DFT results

PBEsol run on GdNiSb in F-43m, Hf at the Gd position, site fraction 1/8 (remark: doubtful) finished: maximum atom-resolved spin moment = 6.801 μ_B
HLE17 run on NiGaAlO4 in Imma (remark: not the ground state) finished: maximum atom-resolved spin moment = 1.577 μ_B